Calculated properties

Cu5Sn (space group C2/m) by DFT (r2SCAN) → ωp 7.90 eV, r.m.s. Fermi speed 10.5 ×10⁵ m/s, ρ0 × λ 8.48 ×10⁻¹⁶ Ω m², smallest principal plasma frequency 7.47 eV, max. plasma freq. 8.22 eV, resistivity scaling figure of merit ρλ for the best axis 8.19 ×10⁻¹⁶ Ω m²
orthorhombic Hg2IBr3 (space group Pmm2, orthorhombic) by r2SCAN+rVV10 → distance to the convex hull 38 meV per atom, cohesive energy 1.68 eV per atom, crystallographic density Dx 6.20 g/cm³, formation energy with SOC -0.452 eV per atom
tetragonal La2Au3Zn4Ga (space group P-4m2, tetragonal) by DFT (r2SCAN) → NN Au–Zn separation 2.56 Å, NN Zn–Ga separation 2.59 Å, NN La–Zn separation 3.32 Å
monoclinic K2ReBr2Cl4 (space group C2/m, monoclinic) by r2SCAN+rVV10 → Néel point 21 K, T_MFA 36 K, paramagnetic Curie–Weiss temperature -83 K, spin-wave bandwidth 10 meV, max. magnon speed 7.8 km s⁻¹, magnon velocity (minimum) 1.3 km s⁻¹